First-principles data

## La6 P2 Rh1 S3 [C2/m, #12], neutral sulfur vacancy (site 2 of 2), cell size N$_{atoms}$ = 36
r2SCAN results
mean outward displacement of first-shell atoms from the defect site: 0.040 angstrom
maximum atomic displacement in the host lattice: 0.078 angstrom

## In5GaPSb5 [Cm], neutral Sb vacancy (site 2 of 5), 36-atom cell
r2SCAN results
mean outward displacement of first-shell atoms from the defect site: -0.199 angstrom
maximum atomic displacement in the host lattice: 0.713 angstrom

## Co2 Mg1 Zr1 [Fm-3m, #225], neutral antisite cobalt on the zirconium sublattice, cell size N$_{atoms}$ = 32
PBEsol results
mean outward displacement of first-shell atoms from the defect site: -0.121 angstrom
maximum atomic displacement in the host lattice: 0.121 angstrom

## As1 Nb3 P5 Ta3 [Cm, #8], neutral tantalum vacancy (site 1 of 3), cell size N$_{atoms}$ = 36
r2SCAN results
mean outward displacement of first-shell atoms from the defect site: -0.042 angstrom
maximum atomic displacement in the host lattice: 0.088 angstrom

## Ir3 Ru1 [P4/mmm, #123], neutral ruthenium vacancy, cell size N$_{atoms}$ = 32
r2SCAN results
mean outward displacement of first-shell atoms from the defect site: -0.012 angstrom
maximum atomic displacement in the host lattice: 0.028 angstrom

## In1 Sb2 Zr1 [Amm2, #38], neutral antisite indium on the zirconium sublattice, cell size N$_{atoms}$ = 24
r2SCAN results
mean outward displacement of first-shell atoms from the defect site: 0.061 angstrom
maximum atomic displacement in the host lattice: 0.253 angstrom

## RaThN2 [P63/mmc], neutral Ra vacancy, 32-atom cell
r2SCAN results
mean outward displacement of first-shell atoms from the defect site: 0.178 angstrom
maximum atomic displacement in the host lattice: 0.181 angstrom

## Al4 As3 Ga3 P4 [R3m, #160], neutral gallium vacancy (site 3 of 3), cell size N$_{atoms}$ = 42
r2SCAN results
mean outward displacement of first-shell atoms from the defect site: -0.213 angstrom
maximum atomic displacement in the host lattice: 0.249 angstrom

## K4H3F [Pm-3m], neutral F vacancy, 32-atom cell
r2SCAN results
mean outward displacement of first-shell atoms from the defect site: 0.147 angstrom
maximum atomic displacement in the host lattice: 0.147 angstrom

## As2 Ga3 Sb1 [P-4m2, #115], neutral antisite gallium on the arsenic sublattice (site 1 of 3), cell size N$_{atoms}$ = 24
r2SCAN results
mean outward displacement of first-shell atoms from the defect site: -0.009 angstrom
maximum atomic displacement in the host lattice: 0.027 angstrom

## Ga1 Nb1 Zn2 [P4/mmm, #123], neutral antisite gallium on the niobium sublattice, cell size N$_{atoms}$ = 32
r2SCAN results
mean outward displacement of first-shell atoms from the defect site: -0.003 angstrom
maximum atomic displacement in the host lattice: 0.021 angstrom

## AcZn2PN4 [I-42m], neutral Zn vacancy, 32-atom cell
r2SCAN results
mean outward displacement of first-shell atoms from the defect site: 0.190 angstrom
maximum atomic displacement in the host lattice: 0.233 angstrom

## PbSi2C3 [P3m1], neutral Si vacancy (site 1 of 4), 36-atom cell
r2SCAN results
mean outward displacement of first-shell atoms from the defect site: -0.765 angstrom
maximum atomic displacement in the host lattice: 2.130 angstrom

## Al1 Au1 Hf1 Ni1 [P-3m1, #164], neutral gold vacancy, cell size N$_{atoms}$ = 32
r2SCAN results
mean outward displacement of first-shell atoms from the defect site: -0.093 angstrom
maximum atomic displacement in the host lattice: 0.186 angstrom

## Cd4 Se5 Sn1 [C2/m, #12], neutral selenium vacancy (site 3 of 3), cell size N$_{atoms}$ = 30
r2SCAN results
mean outward displacement of first-shell atoms from the defect site: 0.156 angstrom
maximum atomic displacement in the host lattice: 0.166 angstrom

## Cu6 Ga6 Zr1 [C2/m, #12], neutral gallium vacancy (site 2 of 3), cell size N$_{atoms}$ = 26
r2SCAN results
mean outward displacement of first-shell atoms from the defect site: -0.040 angstrom
maximum atomic displacement in the host lattice: 0.174 angstrom

## C2 Hf1 Zr1 [P-3m1, #164], neutral zirconium vacancy (site 1 of 2), cell size N$_{atoms}$ = 36
r2SCAN results
mean outward displacement of first-shell atoms from the defect site: 0.135 angstrom
maximum atomic displacement in the host lattice: 0.140 angstrom

## VSi2 [I4/mmm], neutral V-on-Si antisite, 27-atom cell
r2SCAN results
mean outward displacement of first-shell atoms from the defect site: 0.026 angstrom
maximum atomic displacement in the host lattice: 0.044 angstrom

## Al6 Cu1 Ir1 Ti1 [P4mm, #99], neutral antisite titanium on the iridium sublattice, cell size N$_{atoms}$ = 36
r2SCAN results
mean outward displacement of first-shell atoms from the defect site: 0.019 angstrom
maximum atomic displacement in the host lattice: 0.085 angstrom

## C2 Cr1 N4 Ti5 [P1, #1], neutral titanium vacancy (site 1 of 5), cell size N$_{atoms}$ = 24
r2SCAN results
mean outward displacement of first-shell atoms from the defect site: 0.076 angstrom
maximum atomic displacement in the host lattice: 0.146 angstrom

## C2 Si1 Ta2 Ti1 [I4mm, #107], neutral silicon vacancy, cell size N$_{atoms}$ = 30
r2SCAN results
mean outward displacement of first-shell atoms from the defect site: -0.014 angstrom
maximum atomic displacement in the host lattice: 0.107 angstrom

## Pb6 Se5 Te1 [C2/m, #12], neutral selenium vacancy (site 1 of 3), cell size N$_{atoms}$ = 36
r2SCAN results
mean outward displacement of first-shell atoms from the defect site: -0.020 angstrom
maximum atomic displacement in the host lattice: 0.075 angstrom

## Al4 As3 Sb1 [I2$_1$2$_1$2$_1$, #24], neutral antimony vacancy, cell size N$_{atoms}$ = 32
r2SCAN results
mean outward displacement of first-shell atoms from the defect site: -0.318 angstrom
maximum atomic displacement in the host lattice: 0.445 angstrom

## As4 Ga3 In3 P2 [P3m1, #156], neutral antisite phosphorus on the gallium sublattice (site 3 of 3), cell size N$_{atoms}$ = 48
r2SCAN results
mean outward displacement of first-shell atoms from the defect site: -0.009 angstrom
maximum atomic displacement in the host lattice: 0.161 angstrom

## Sc2 Y3 [R-3m, #166], neutral yttrium vacancy (next to 3 Sc and 9 Y), cell size N$_{atoms}$ = 35
r2SCAN results
mean outward displacement of first-shell atoms from the defect site: 0.017 angstrom
maximum atomic displacement in the host lattice: 0.072 angstrom

## Al1 Ti2 W1 [Fm-3m, #225], neutral antisite tungsten on the aluminum sublattice, cell size N$_{atoms}$ = 32
r2SCAN results
mean outward displacement of first-shell atoms from the defect site: -0.067 angstrom
maximum atomic displacement in the host lattice: 0.067 angstrom

## Ga4 N1 P3 [Cm, #8], neutral gallium vacancy (site 8 of 8), cell size N$_{atoms}$ = 32
r2SCAN results
mean outward displacement of first-shell atoms from the defect site: -0.139 angstrom
maximum atomic displacement in the host lattice: 0.750 angstrom

## Cd1 Pb1 S4 Sn2 [Pm, #6], neutral sulfur vacancy (next to 4 Pb and 2 Sn), cell size N$_{atoms}$ = 32
r²SCAN+rVV10 results
mean outward displacement of first-shell atoms from the defect site: -0.099 angstrom
maximum atomic displacement in the host lattice: 0.361 angstrom

## Ra1 S3 Sr2 [P-3m1, #164], neutral radium vacancy, cell size N$_{atoms}$ = 24
r2SCAN results
mean outward displacement of first-shell atoms from the defect site: 0.131 angstrom
maximum atomic displacement in the host lattice: 0.131 angstrom

## Co1 F6 Hf1 [R-3, #148], neutral cobalt vacancy, cell size N$_{atoms}$ = 32
PBEsol results
mean outward displacement of first-shell atoms from the defect site: 0.186 angstrom
maximum atomic displacement in the host lattice: 0.657 angstrom

## Al5 As2 In2 P5 [R3m, #160], neutral aluminum vacancy (site 5 of 5), cell size N$_{atoms}$ = 42
r2SCAN results
mean outward displacement of first-shell atoms from the defect site: 0.086 angstrom
maximum atomic displacement in the host lattice: 0.112 angstrom

## MgLa2Y [C2/m], neutral La vacancy (13-fold site), 32-atom cell
r2SCAN results
mean outward displacement of first-shell atoms from the defect site: -0.052 angstrom
maximum atomic displacement in the host lattice: 0.348 angstrom